Crystal, Symmetry, Case, Theory, Result, measured
D8m Cr5Si3, -, no spin, r²SCAN, formation energy -0.1 eV/atom, "Cr5Si3 (I4/mcm): formation enthalpy = -64 kcal/mol, or -0.347 eV/atom (298 K)"
triclinic K2Mn2V9O17, P1, -, r2SCAN+U, density 4.12 g/cm³; energy above competing phases 51 meV/atom, -